Computed values

We ran optB88-vdW on the (100) face of Sr2Pd2Al (Fdd2) (t_film = 10.2 Å) and found that its DOS within ~0.2 eV of EF is 0.697 states/eV per atom.

When neutral antisite indium on the lanthanum sublattice (In(La)) (14-fold site) in La9In3C2 (P-3m1) (supercell size: 28 atoms, reference: pure elements) is calculated with r2SCAN+SOC (remark: doubtful: it includes the strain energy of another functional's geometry), the energy of formation is 0.85 eV.

We ran HSE06+D3 on a 2D slab of PtSSe (R-3m) (1 ML) and found that its mean NN distance is 2.422 Å, its vertical height h between the lowest and highest atoms is 2.544 Å and its unit-cell edge length a is 3.592 Å.

When the (110) face of Ir5CoAl4 (P4/mmm) (t_film = 6.3 Å) is calculated with PBEsol, the WF is 5.07 eV.

We ran r2SCAN+D3(BJ)-ATM on a neutral bismuth vacancy defect (Vac(Bi)) in RbGaBiH (P3m1) (36 atoms/cell) (remark: doubtful) and found that its total magnetic moment per cell is 0.500 Bohr magnetons and its highest spin moment of any atom is 0.010 Bohr magnetons.

We ran PBEsol on Ir4Al3Sn3 (P2/m) and found that its calculated energy band gap is 0.00 eV.

We ran PBEsol on SrSbAsO6 (P312) and found that its electron effective mass m* is 0.42 m_e.

We ran LAK on the (110) face of LiAlSe2 (I-42d) (t_film = 4.1 Å) and found that its ionisation energy is 6.55 eV.

When the (110) face of La3AuGa2 (P4/mmm) (t_film = 5.3 Å) is calculated with WC (remark: doubtful: it includes the strain energy of another functional's geometry), the γ_surf is 0.98 J m⁻².

When the (11-20) face of BaMgZn2Ga2 (P-3m1) (t_film = 6.6 Å) is calculated with HSE12s, the WF is 3.40 eV.

When Ga2TeSe (Pnma) is calculated with PET-OMat-S+D3(BJ) (machine-learned potential), the volume per atom is 27.5 Å^3/atom.

We ran r2SCAN on Sc2GaAlN4 (C2/m) and found that its calculated smallest direct gap is 2.058 eV.

We ran r2SCAN on Hf substituting for Nb (12-fold site) in Nb2B3 (C2/c) (1 in 20) and found that its DOS within ~0.4 eV of EF is 0.269 states/eV per atom.

We ran r2SCAN on MAX-phase Mo2GaC and found that its formation enthalpy is -0.15 eV/atom.

When a substitutional lanthanum impurity at the barium site (La(Ba)) (10-fold site) in Ba2V3O9 (P2_1) (on 1 of 4 sublattice sites) is calculated with OFR2 (remark: doubtful: it includes the strain energy of another functional's geometry), the substitution energy E_sub is -1.55 eV.

When Hf2WAlGa2 (C2/m) is calculated with MACE-MPA-0 (machine-learned potential), the transverse sound velocity vt of the polycrystalline aggregate is 2.634 km s⁻¹ and the Debye temperature (elastic) is 340.6 K.

We ran r2SCAN on Al2PAs (P4/mmm) and found that its bulk modulus is 99 GPa.

We ran PBEsol on Cu3AgSb4 (Cm) and found that its calculated energy band gap is 0.00 eV.

We ran r2SCAN on a substitutional carbon impurity at the nitrogen site (C(N)) (site 5 of 8) in WMo2CrN4 (P3m1) (12.5% C-doped) (remark: doubtful: the average over energy may be far from the value at the Fermi level itself, and can even change the other way) and found that its DOS within ~0.4 eV of EF is 0.394 states/eV per atom.

When the (10-10) face of Ca4RhAg3 (R-3m) (t_film = 5.8 Å) is calculated with PBEsol, the γ_surf is 0.77 J m⁻².

We ran PBEsol on Ni2Pt2Ag5 (Immm) and found that its formation enthalpy is 0.09 eV/atom.

We ran HISS on a (11-20) film of Ag5Al (about 9 Å thick ({110} on the underlying cubic axes), with Pd for the outermost Ag) and found that its WF is 4.68 eV.

We ran HSE06 on the (11-20) face of Ti4SbN2S (P-6m2) (t_film = 6.4 Å) and found that its DOS within ~0.2 eV of EF is 0.376 states/eV per atom.

We ran BLYP on Pd substituting for Cu in La5CuBi3 (P63/mcm) (1 in 4) (remark: doubtful: it includes the strain energy of another functional's geometry) and found that its substitution energy E_sub is -1.50 eV.